Computed values

Compound & Space group & System & Method & Adsorption energy of whole H2O by a learned potential, which relaxed the structures [eV] \\
\hline
TiNb2C2 & R-3m & (0001) surface plane & PET-MAD & -0.73 \\